harmonic transition-state theory on r2SCAN+rVV10//rev-vdW-DF2 run on surface reaction CH3CH2I_ads → CH3CHI_ads + H_ads on Mo(110) with 10.7 × 10¹⁴ cm⁻² of preadsorbed F, in-plane cell area 1.12 nm² (remark: the same calculation in rev-vdW-DF2 missed its lab check on clean surfaces' barriers; the layer has a lower arrangement that the search missed; the layer rearranges into a higher form than its reference, and a lower one may exist; any barrier to entering the layer is left out) finished: common logarithm of the reaction probability per surface collision from the gas phase at 300 °C, layer blocking not included = -4.5
BEEF-vdW on rev-vdW-DF2 geometries run on bare Cu(110), ordered monolayer of the amine C6H7N (R-NH2 → RNH2*, R = phenyl), 3.19 molecules per nm², 2 per cell (remark: this kind of calculation missed its lab check; such changes were mostly too negative; a thicker slab binds a little more weakly) finished: ΔWF upon coating = -1.46 eV